Within HSE06 hybrid DFT, Zr2Si (I4/mcm) is found to have an average DOS within approximately ±0.4 eV of the Fermi level of 0.397 states/eV per atom.
Within MS-PBEl, Al9Ag2Ca3 (C2/m) is found to have an average DOS within approximately ±0.4 eV of the Fermi level of 0.240 states/eV per atom.